DFT results

the reaction BF* → B* + F* on Mo(321)
functional: rev-vdW-DF2
remark: not checked against measurements
reaction energy for separately adsorbed reactants and products: -0.46 eV

a-InGaZnO4 at a low density of 4.75 g/cm³, O atom (bonded to 1 In, 1 Ga and 1 Zn; 2.80 Å from the defect) at interstitial H (charge -1; as a hydroxyl; nearest metals Zn at 2.5 Å, Zn at 2.5 Å, Zn at 3.2 Å, Ga at 3.6 Å and In at 3.6 Å)
functional: LAK on r²SCAN geometries
remark: such values missed their lab check; a learned potential made the glass; metals trap two of the electrons, and in HSE06 such forms are almost never as stable as charge +1
¹⁷O QCC (C_Q): 3.57 MHz

amorphous 5:1:6 indium-gallium-zinc oxide, O atom (bonded to 2 In, 1 Ga and 1 Zn at 1.90 to 2.46 Å), melt-quench model no. 4, without defects
functional: LAK on r²SCAN geometries
remark: such values missed their lab check; a learned potential made the glass
¹⁷O QCC (C_Q): -2.46 MHz

one aluminum atom on free-standing monolayer 1H-WS2 with a vacancy of one tungsten and three of its sulfur neighbours (cut from the upper face), adsorbed from above, 77-atom sheet supercell
functional: HSE06+rVV10 on r²SCAN+rVV10 geometries
E_HOMO vs. vacuum level on the side with the atom: -5.87 eV
lowest unoccupied level relative to vacuum on the atom side: -5.15 eV

monoclinic WP2, structure optimized with r2SCAN, axes chosen so that a > c > b
functional: HSE06 hybrid DFT
ρλ product (constant mean free path, from the direction-averaged conductivity): 38.5 ×10⁻¹⁶ Ω m²

wurtzite ZnO alloyed with Be at 8.33% of the cation sites, (0001) film, +1% epitaxial strain, one Zn44Be4O48 SQS supercell
functional: HSE06 on r²SCAN+rVV10 geometries
remark: this method missed its lab check
computed band gap E_g (counting any defect levels): 2.8 eV

crystalline ScF3 (space group Pm-3m), etch reaction ScF3(s) + 2 HNMe2(g) → ScF(NMe2)2(g) + 2 HF(g)
functional: RPBE//r²SCAN+rVV10
remark: only r2SCAN+rVV10 has a lab check's verdict
overall reaction energy per atom removed: 5.14 eV

monoclinic HfO2, N_i defect, total spin moment of 0 μB in the +1 charge state and 1 μB in the 0 charge state, with a metastable structure in the +1 charge state
functional: r2SCAN meta-GGA
remark: a lower electronic state was found; one vibration describes it poorly; the host also self-traps holes; such barriers missed their lab check, and real ones can be far lower
classical hole capture barrier at charge 0 from the configuration coordinate diagram: 0.01 eV

fluorine-terminated Ge(111) surface, reaction H2(g) + F* → H* + HF(g) (exchange with a surface group; the two bonds swap partners) at a surface Ge atom, 1.25 nm² slab cell
functional: HSE06-D3(BJ)//r²SCAN+rVV10 with a CCSD(T) cluster correction
remark: not checked against measurements
activation barrier relative to the adsorbed state: 1.89 eV
relative energy of the transition state (zero = separated reactants): 1.84 eV

gas-phase dissociative ionization e⁻ + TaO(OMe)2 → Ta(OMe)2⁺ + O + 2 e⁻
functional: ωB97M-V//ωB97X-D3(BJ)
remark: not checked against measurements; a ground state's spin is unsure
thermodynamic threshold energy at 0 K: 14.24 eV

Ge4Se3S (space group P-1), As on Se's site, an ordered alloy, on the 2i site with 3 Ge neighbours at a mean 2.57 Å, with the pure elements as reservoirs
functional: rev-vdW-DF2 with HSE06 band edges
remark: not checked against measurements
defect formation energy at mid-gap: 0.85 eV
lowest-formation-energy charge state at midgap: -1 e

N-doped amorphous In-Ga-O (one N_O, In:Ga = 3:1), site: O, original bonds: O–In 2.14 Å, O–In 2.19 Å, O–In 2.28 Å
functional: HSE06 hybrid DFT
remark: a learned potential made the glass; not checked against measurements, and a related check on crystals missed; one site in one model
energy change on filling the oxygen vacancy from ½N2 (charge 0 before and -1 after, Fermi level at the conduction band edge, negative if favourable): 0.94 eV
energy change on filling the oxygen vacancy from ½N2 (charge +2 before and -1 after, Fermi level at the conduction band edge, negative if favourable): 1.25 eV

gas-phase reaction ZrEt4 + HF → ZrEt3F + C2H6
functional: CCSD(T)//PBE0-D3(BJ)
remark: not checked against measurements
reaction enthalpy ΔH_r at T = 298 K: -242.6 kJ mol⁻¹

zinc-blende GaP (space group F-43m), O on P's site, net spin 0 μB at charge +1 and 1 μB at charge 0
functional: HSE06 + one-dimensional multiphonon theory
remark: this level is far from its measurements; other routes probably dominate; such values missed their lab check badly, and real capture can be far faster
direct multiphonon hole capture cross-section at room temperature, charge state 0: 1.9e-23 cm²
direct multiphonon hole capture cross-section at 450 K, charge state 0: 2.1e-21 cm²
hole capture coefficient C_p at room temperature by direct multiphonon capture, initial charge state 0: 2.8e-16 cm³/s
E_a(σ_p) near 300 K, q = 0 before capture: 0.31 eV

wurtzite GaN with In on 41.7% of the cation sites, stress-free, one quasi-random Ga28In20N48 cell
functional: DFT (PBEsol)
remark: not checked against measurements
ε_⊥(0) relative to c at fixed strain: 12.02
κ_33 (static, fixed strain): 13.27

4H-SiC (space group P63mc), Cr on Si's site, 4H polytype, charge -1, spin 3/2, on the quasi-cubic site of Si, about Cs symmetry, nucleus: C with 3 Si at 1.82 to 1.85 Å and 1 Cr at 2.03 Å, 2.03 Å from the atom with the most spin
functional: r²SCAN on HSE06 geometries
site spin magnetisation (Voronoi-cell integration): 0.018 electrons

the reaction Co(CO)(NO)* → Co(NO)* + CO* on Co/Si-terminated CoSi(100)
functional: optB88-vdW//rev-vdW-DF2
remark: this method puts whole depositions too far uphill
reaction energy for separately adsorbed reactants and products: 0.12 eV

solution-phase reaction H2O2 + In(OH)2(OGa(OH)2(H2O))(H2O) → In(OH)2(OOH)(H2O) + Ga(OH)3(H2O) (H2O solvent), undissociated species, c = 1 mol/L, pure H2O as implicit solvent only
functional: LC-ωPBE-D3(BJ)/SMD//B3LYP-D4
remark: checked against only a few measurements
free energy of reaction ΔG_r (T = 25 °C): 50.0 kJ mol⁻¹

TiN(100) (clean surface), octylphosphonic acid adsorbed, 1.78 nm² supercell, gas pressure 10 Pa
functional: transition-state theory on optB88-vdW//r²SCAN+rVV10
remark: not checked against measurements; crowded by its periodic images; the adsorbed molecule has all but reacted
log10 θ_eq of the intact molecule at 250 °C, neglecting reactions: -0.1

the reaction dmbd* → CH3C(CH2)C(CH2)CH2* + H* on Ru/Si-terminated CsCl-type RuSi(110), dmbd: 2,3-dimethylbutadiene
functional: RPBE//rev-vdW-DF2
activation barrier relative to the adsorbed reactant: 0.92 eV
transition-state energy referenced to the vapor-phase reactant: 1.02 eV

β-Si3N4, C_Si-V_N associate, charge -2, spin 1/2, on the N site with 3 Si at a mean 1.74 Å, about C1 symmetry, nucleus: N with 1 C at 1.45 Å and 2 Si at 1.72 to 1.75 Å, 1.45 Å from the atom with the most spin
functional: r²SCAN on HSE06 geometries
remark: in a test radical the isotropic part was over 25% off the all-electron value
isotropic hyperfine parameter A_iso of ¹⁴N: 3.76 MHz
nitrogen-14 anisotropic hyperfine parameter (A∥ − a)/2: 1.33 MHz

the gas-phase reaction HfI4 + SiH3NHSiH3 → Hf(N(SiH3)2)I3 + HI, second reactant: a molecular model of an imide bridge; surface modeled: silicon nitride
functional: ωB97M-V//ωB97X-D3(BJ)
remark: not checked against measurements; another of the model's groups binds in the highest saddle, which may lie too low
298 K activation enthalpy for the singlet channel measured from the separated-reactant asymptote: 59.6 kJ mol⁻¹

surface reaction OH(ads) → H(ads) + O(ads) on Si-terminated CoSi2(111)
functional: r²SCAN+rVV10//rev-vdW-DF2
remark: the same calculation in rev-vdW-DF2 missed its lab check
activation barrier relative to the adsorbed reactant: 1.03 eV

antipolar orthorhombic (Pbca) HfO2 doped with 6.25 cat.% Si, epitaxially strained to the (111) plane of the polar phase at +2% biaxial strain, in its own lowest-energy orientation, single Hf30Si2O64 SQS
functional: DFT-LDA
remark: not checked against measurements
smallest pseudocubic lattice constant: 4.992 Å
intermediate pseudocubic lattice parameter: 5.025 Å
longest pseudocubic lattice parameter: 5.189 Å

anatase TiO2 (space group I41/amd), Fe on Ti's site, charge -2, spin 2, about D2d symmetry, nucleus: Fe with 6 O at 2.04 to 2.11 Å, part of the defect and with the most spin
functional: HSE06 hybrid DFT
site spin magnetisation (Voronoi-cell integration): 3.747 electrons
s-projected spin magnetization within the atom's PAW sphere: 0.013 electrons
p-orbital spin population in the atom's PAW sphere: 0.018 electrons
d-orbital spin population in the atom's PAW sphere: 3.688 electrons

surface reaction CH3C(O)O(ads) + O(ads) → CH2C(O)O(ads) + OH(ads) on Rh(111)
functional: harmonic transition-state theory on r²SCAN+rVV10//rev-vdW-DF2
remark: the same calculation in rev-vdW-DF2 missed its lab check on barriers; the slab's lower magnetic state isn't used
common logarithm of the rate constant of the forward reaction in s⁻¹ per site, at 200 °C and unit coverages: -6.2
common logarithm of the rate constant of the forward reaction in s⁻¹ per site, at 300 °C and unit coverages: -3.0
common logarithm of the rate constant of the forward reaction in s⁻¹ per site, at 400 °C and unit coverages: -0.8
300 °C reverse rate constant per site at unit coverages, log10(k/s⁻¹): 2.0

N on O's site in amorphous In-Ga-Zn oxide (In:Ga:Zn = 2:1:1), mean over sites
functional: HSE06 (relaxed in HSE06)
remark: a learned potential made the glass; not checked against measurements, and a related check on crystals missed
energy change on filling the oxygen vacancy from ½N2 (charge 0 before and -1 after, Fermi level at the conduction band edge, negative if favourable): 0.43 eV
energy change on filling the oxygen vacancy from ½N2 (charge +2 before and -1 after, Fermi level at the conduction band edge, negative if favourable): 0.28 eV

ion-pair process e⁻ + ReO3(NH2) → [ReO3]⁻ + [NH2]⁺ + e⁻ (gas phase)
functional: CCSD(T)//ωB97X-D3(BJ)
remark: not checked against measurements; some of this molecule's thresholds have a large triples correction
thermodynamic threshold energy at 0 K: 11.57 eV

gaseous CN⁺, triplet, cation of: cyano radical
functional: r²SCAN-D4//ωB97X-D3(BJ)
remark: the singlet is spin-contaminated, so the true gap is probably about twice this
singlet–triplet electronic energy gap (E_S − E_T): 0.27 eV

clean Si0.25Ge0.75(001)-(2×1), reaction SiH2Cl2(g) → SiHCl2* + H* (dissociative adsorption) at the two atoms of one dimer (bare Si and bare Si), 2.51 nm² slab cell
functional: r²SCAN+rVV10
remark: this method missed its lab check on barriers; one random arrangement of the alloy
activation barrier relative to the adsorbed state: 0.18 eV
relative energy of the transition state (zero = separated reactants): -0.22 eV
backward reaction barrier: 2.12 eV
overall barrier height, largest energy difference between any state and a later, higher one: 0.18 eV

perovskite-type CaHfO3, (111) layer biaxially strained by +2%, P21/c space group
functional: r²SCAN+rVV10
remark: not checked against measurements
mean distance between calcium and its coordinating neighbours: 2.464 Å
shortest Ca–ligand distance: 2.340 Å
effective number of neighbours coordinating calcium: 6.4
largest calcium shift from the ideal position: 0.30 Å
mean distance between hafnium and its coordinating neighbours: 2.088 Å
shortest Hf–ligand distance: 2.077 Å

NiAl (space group Pm-3m, no. 221), substitutional vanadium on the Ni site
functional: r²SCAN + defect scattering theory
remark: not checked against measurements; the functionals differ widely
residual resistivity increase per at.% of defects, dilute limit: 9.42 μΩ cm per at.%